Simulation summary

Task: estimate the HSE06 ΔSCF on r²SCAN+rVV10 geometries result for a C atom (bonded to 3 H and N; one of 2 alike) of intact adsorbed 1,3-dimethylimidazol-2-ylidene on Cl-terminated Si(100)-(2×1) (one Cl per dimer atom) (adsorbate coverage of 0.85 per nm²) (remark: a bond of the surface opens).
Answer: C 1s binding energy (referenced to the vacuum level of the adsorbate-free surface, calibrated to one measured line) 291.43 eV

Task: estimate the ωB97M-V//ωB97X-D3(BJ) result for gaseous Ni(CNMe) (name: (methyl isocyanide)nickel) (remark: not checked against measurements; the double hybrid and the other functionals disagree; spin-contaminated).
Answer: adiabatic electron affinity EA_ad 0.04 eV and vertical detachment energy of the anion 0.36 eV

Q: What does HSE06-D3(BJ)//r²SCAN+rVV10 give for the reaction RuCpEt(CO)2 → Ru(C5H5)Et(CO)* + CO (RuCpEt(CO)2 = dicarbonyl(cyclopentadienyl)(ethyl)ruthenium) at a full inhibitor layer of acetic acid (bound by AcOH + OH* → C2H3O2* + H2O; 0.7 per nm²) on methylated amorphous SiO2 (a model of SiOCH), with 2.8 Si-CH3 and 1.4 OH per nm² (1.45 nm² cell) (remark: not checked against measurements; from a constrained structure, not a true saddle; one patch of a glass that a learned potential made; the slab may have a lower form)?
A: The apparent activation energy relative to the separated reactants is 1.69 eV, the energy barrier with respect to the adsorbed state is 2.35 eV and the change in transition-state energy on inhibition, inhibited minus uninhibited, most favourable site on each surface is 0.28 eV.

Q: What does rev-vdW-DF2 give for the Cl-transfer step from adsorbed SiCl2 to the Ru(0001) surface, SiCl2* → SiCl* + Cl* (remark: this method missed its lab check)?
A: The energy barrier for the surface reaction from the adsorbed initial state is 0.09 eV and the transition-state energy relative to the gas-phase reactant is -3.27 eV.

Task: estimate the HSE06 on r²SCAN geometries result for an O atom (bonded to 3 In; 3.19 Å from the defect) at an O vacancy holding one H (charge +1; as H on metal; the missing O was bonded to 2 In and 1 Ga; nearest metals Ga at 1.8 Å, In at 2.3 Å, In at 2.7 Å, Zn at 3.2 Å and In at 3.5 Å) in InGaZnO4 (amorphous, low density, 4.75 g/cm³) (remark: such values missed their lab check; a learned potential made the glass).
Answer: ¹⁷O NMR quadrupolar coupling parameter C_Q 4.58 MHz

Q: What does r²SCAN+rVV10 give for CF on the bare RuAl(110) surface (coverage 1.00 per nm², reacted: split into C (on Al and Ru) and F (on Al and Ru), 1 C-F bond opened) (remark: this method missed its lab check; other products may be lower)?
A: The ΔE_ads, reactive, from the gas phase (exothermic < 0) is -6.40 eV.

Task: estimate the ωB97M-V//ωB97X-D3(BJ) result for the gas-phase dissociation CuMe2⁻ → CuMe⁻ + CH3 (remark: not checked against measurements; the double hybrid and the other functionals disagree).
Answer: energy of dissociation at 0 K 3.17 eV

Q: What does r2SCAN give for the sulfur–nitrogen complex (SO–NO) in monoclinic hafnium oxide (charge state -1, at two O sites coordinated by 3 Hf at 2.04–2.14 Å and 4 Hf at 2.14–2.25 Å, respectively)?
A: The Q_Hf (Bader, single atom at r = 3.3 Å from the defect centre) is 2.54 e, the Q_Hf (Bader, single atom at r = 3.6 Å from the defect centre) is 2.59 e, the O Bader charge averaged over 2 atoms of the type with the lower signed value among 2 types 3.7 Å from the defect center is -1.35 e, the Bader charge of one O atom 3.7 Å from the defect center (higher value of the 2 types at that distance) is -1.29 e, the average net Bader charge of 3 oxygen atoms at a distance of 3.9 Å from the defect centre is -1.33 e and the Q_O (Bader, single atom at r = 5.3 Å from the defect centre) is -1.30 e.

Task: estimate the r²SCAN+rVV10 result for an O atom (bonded to Si and 2 Ni of the surface) of reacted O3 (split into O (on Si) and 2 × O (on Ni and Si)) on clean NiSi(010) surface (indexed in Pnma with b as the shortest axis) (adsorbate coverage of 0.89 per nm²) (remark: the thin slab distorts; the surface is metastable, as it has a lower form; other products may be lower).
Answer: adsorbate–surface O–Si bond length 1.63 angstrom, shortest O(adsorbate)–Ni(surface) bond length 1.94 angstrom, distance from O to the farthest surface Ni atom bonded to it 1.96 angstrom and height relative to the topmost heavy atom of the surface before adsorption 0.9 angstrom

Q: What does r2SCAN give for amorphous In-Zn-O (In:Zn = 2:1) (remark: a learned potential made the glass)?
A: The fraction of zinc atoms in 3-fold coordination is 1 %, the fraction of zinc atoms in 4-fold coordination is 75 % and the fraction of zinc atoms in 5-fold coordination is 24 %.

Q: What does harmonic transition-state theory on r²SCAN+rVV10//rev-vdW-DF2 give for the H-transfer step from adsorbed CH2OH to the Ni(111) surface, CH2OH* → CHOH* + H* (remark: the same calculation in rev-vdW-DF2 missed its lab check on barriers)?
A: The log10 of the rate constant of the forward reaction in s⁻¹ at 200 °C is 7.8, the log10 of the rate constant of the forward reaction in s⁻¹ at 300 °C is 8.8, the log10 of the rate constant of the forward reaction in s⁻¹ at 400 °C is 9.5 and the log10 of the site-normalized backward rate constant in s⁻¹ at unit coverages, 300 °C is 6.3.

Q: What does detailed balance with unit sticking on r²SCAN+rVV10//rev-vdW-DF2 give for CH2F2 on Ir(211) (remark: the same calculation in rev-vdW-DF2 missed its lab check on binding energies)?
A: The lg(k_des/s⁻¹) at T = 200 °C is 11.0, the lg(k_des/s⁻¹) at T = 300 °C is 11.6 and the lg(k_des/s⁻¹) at T = 400 °C is 11.9.